Within r2SCAN with half a core hole, an O atom (of a hydroxyl; neighbours Ga at 1.88 Å (which has 4 O), Ga at 1.92 Å (5 O); H at 0.981 Å; 0.98 Å from the defect) at interstitial H (charge +1; as a hydroxyl; nearest metals Ga at 2.4 Å, Ga at 2.6 Å, Ga at 2.8 Å, In at 3.1 Å and Zn at 3.1 Å) in a-InGaZnO (In:Ga:Zn = 2:1:1) (spectral broadening 1 eV, measured ZnO peak used as the energy calibration standard) (remark: such values missed their lab check; a learned potential made the glass) is found to have a photon energy at which the O K-edge absorption cross section first reaches 0.25 Mb of 535.06 eV, an O K-edge absorption centroid position in the 528–548 eV window of 540.68 eV, a X-ray absorption peak energy Ep (O K edge, 1st of 2 peaks) of 538.9 eV and an E_peak (O K-edge XAS, 2nd of 2 peaks) of 541.3 eV.
Within r2SCAN+rVV10, the etch step (*N)2TiF2 + HCl(g) → (*N)TiClF2 + *NH (HCl breaking the Ti-N back bond; once the site has reacted with 1 HF; Ti in place of the reacting Si atom; the site also has a dative bond to *NH2) on β-Si3N4(0001) surface with 6.0 NH2 groups and 6.0 NH groups per nm² (1.50 nm² surface cell) (remark: not checked against measurements) is found to have an energy of the product state with respect to the non-interacting reactants of -1.37 eV.
AuSn(10-10) surface (P6_3/mmc) (NiAs-type, slab thickness 18.9 Å, relaxation in 1×1 periodicity, cleavage plane between layers 1.26 Å apart, Sn outermost on each face) was studied in r²SCAN, where its vacuum work function equals 4.37 eV.
Be on Al's site next to Ti on Al's site in wurtzite AlN (P63mc) (charge -1, spin 1/2, about Cs symmetry, nucleus: Ti with 5 N at 1.91 to 2.74 Å, part of the defect and with the most spin) was studied in PBEsol on HSE06 geometries (remark: not checked against measurements), where its nuclear quadrupole coupling constant CQ of ⁴⁷Ti equals 27.5 MHz.
Within rev-vdW-DF2, adsorbed O atom on O-precovered Ir(211), precoverage 5.5 × 10¹⁴ cm⁻² (surface cell area 1.09 nm²) (remark: this method missed its lab check on clean surfaces) is found to have a reaction energy of formation from gaseous H2O and gaseous H2 of 0.93 eV and a weakening of adsorption relative to the clean surface (positive if weaker) of 1.13 eV.
Within RPBE//rev-vdW-DF2, the reaction RhCl3* → RhCl2* + Cl* on Si-terminated MnP-type RhSi(011) (axes b < a < c) precovered with 12.6 Si per nm² (surface cell area 1.58 nm²) (remark: the surface itself rearranges; the layer rearranges into a higher form than its reference, and a lower one may exist; the search may have missed a lower arrangement of the layer; only an estimate, as no saddle converged) is found to have a TS energy vs. gas-phase reactant of -4.02 eV.
Within PBEsol on r2SCAN+rVV10 geometries, a free-standing (101) film of 6 cation layers cut from tetragonal (P42/nmc) ZrO2 (indexed on a 3.6 × 3.6 × 5.2 Å cell, with 2 H2O taken up on each face, doped with 1 Si for Zr per 45 Å² cell, dopants in the middle layers) (remark: not checked against measurements; sensitive to the arrangement of H) is found to have a magnitude of the doping-induced change in the vacuum-level step of 0.00 eV.
Within r2SCAN on r2SCAN+rVV10 geometries, the reaction Si-OH + CH3OH → Si-OCH3 + H2O of one molecule with one Si-OH bond in a-SiO2 with OH:Si = 1:6 (Si36O75H6 cell) (3-bond average, typical sites) (remark: barely checked against measurements; the glass is a bond-switching model; probably about 0.2 eV too low, to judge by coupled cluster on molecules; at some sites a higher saddle may lie on the way; at some sites it includes the molecule's move from another atom, where it may react more easily) is found to have an activation energy relative to the molecule's lowest-energy state next to the bond of 1.50 eV.
Within r2SCAN+rVV10, Pt on Al's site in GaAlSb2 (P-4m2) (an ordered alloy) is found to have a Pt–Sb nearest-neighbour bond length for charge -2 of 2.57 Å and a Pt off-site displacement, q = -2 of 0.07 Å.
Within r2SCAN molecular dynamics, the recoil ejection of SiH from the surface of Si(111), with one H on each top Si atom (kick 50° from the outward normal at a random open azimuth to the group SiH as a whole, which has 3 Si-Si bonds to the surface and whose Si lies 1.50 Å below the highest atom, 1.15 nm² cell at 0 K, one trajectory after a recoil of 10.3 eV) is found to have a net potential-energy increase ΔEp after 9.97 fs of 2.05 eV, a net potential-energy increase ΔEp after 21.55 fs of 4.52 eV, a net potential-energy increase ΔEp after 34.84 fs of 5.49 eV, a net potential-energy increase ΔEp after 53.13 fs of 6.00 eV, a net potential-energy increase ΔEp after 72.89 fs of 6.57 eV and a net potential-energy increase ΔEp after 92.88 fs of 6.93 eV.
gaseous AlMe2(iPr-amd) (name: (N,N'-diisopropylacetamidinato)dimethylaluminium) was studied in B2GP-PLYP-D3(BJ)//ωB97X-D3(BJ) (remark: not checked against measurements; the ion is at best metastable; a dipole-bound anion wouldn't show in this basis), where its adiabatic electron affinity EA_ad equals -0.69 eV.
Within r2SCAN on r2SCAN+rVV10 geometries, an N atom (bonded to 3 H, and to Ga of the surface) of intact adsorbed NH3 on bare In0.5Ga0.5As(110) (coverage 0.69 per nm²) (remark: the alloy is an ordered stand-in) is found to have a Bader atomic charge q(N) in the electronic ground state of -1.31 e, a Bader charge of N with the core hole (hole charge included) of -1.37 e and an increase in the adsorbate's Bader electron population with the core hole (an overestimate of the charge transfer) of 0.33.
Within LAK on r2SCAN geometries, an O atom (bonded to 2 In and 2 Zn; 3.13 Å from the defect) at interstitial H (charge -1; as a hydroxyl; nearest metals In at 2.6 Å, In at 2.7 Å, In at 2.8 Å, Zn at 3.2 Å and In at 3.2 Å) in a-InGaZnO (In:Ga:Zn = 4:1:1) (remark: such values missed their lab check; a learned potential made the glass; it may ionize in a larger cell; metals trap two of the electrons, and in HSE06 such forms are almost never as stable as charge +1) is found to have a C_Q (e²qQ/h) of ¹⁷O of -2.23 MHz.
Within r²SCAN, an In atom (bonded to 6 O; 3.68 Å from the defect) at an O vacancy holding two H (charge +2; as one H on metal and a hydroxyl; the missing O was bonded to 3 In and 1 Ga; nearest metals Ga at 2.0 Å, In at 2.1 Å, In at 2.2 Å, In at 2.4 Å and In at 3.6 Å) in amorphous oxide of In and Ga in the atomic ratio 3:1 (remark: such values missed their lab check, which had only other elements; a learned potential made the glass) is found to have a ¹¹⁵In quadrupolar coupling constant C_Q of 235 MHz and a quadrupolar asymmetry parameter ηQ of 0.19.
Within binary-encounter-Bethe (BEB) theory on G0W0 levels//ωB97X-D3(BJ), gaseous MnH(CO)2 (name: dicarbonylhydridomanganese) (remark: not checked against measurements; a ground state's spin is unsure) is found to have a total ionisation cross section σ_ion for 50 eV electrons of 9.48 Å², a total ionisation cross section σ_ion for 70 eV electrons of 10.4 Å², a total ionisation cross section σ_ion for 100 eV electrons of 10.5 Å², a total ionisation cross section σ_ion for 200 eV electrons of 9.07 Å², a total ionisation cross section σ_ion for 500 eV electrons of 5.76 Å² and a total ionisation cross section σ_ion for 1000 eV electrons of 3.61 Å².
gaseous GeF4(thf) (name: tetrafluoro(tetrahydrofuran)germanium) was studied in binary-encounter-Bethe (BEB) theory on G0W0 levels//ωB97X-D3(BJ) (remark: not checked against measurements), where its incident electron energy at maximum ionization cross section equals 95 eV.